r²SCAN gives a two-dimensional crystal of Mo<sub>3</sub>S<sub>4</sub>Se<sub>2</sub> in #8 (2 layers) a directional harmonic mean hole mass ⟨1/m<sub>h</sub>*⟩⁻¹ of 0.987 m0. PBE predicts that the (10-10) surface of TiCrC2 in R-3m (5.1 Å film) (remark: doubtful) has a mean density of states in a window of roughly ±0.2 eV centred on E<sub>F</sub> of 0.698 states/eV per atom.